First-principles data

At the r²SCAN level, Nb3K3Si2O13 (P-62c) shows an energy above the ground-state hull of 7 meV per atom, a cohesive energy (E_coh) of 6.11 eV per atom and a mass density of 3.89 g/cm^3.
According to r²SCAN, Sn2AgLa (Cmcm) has an interband ε_2 at 3 eV of 14 and an interband ε_2 at 5 eV of 8.0.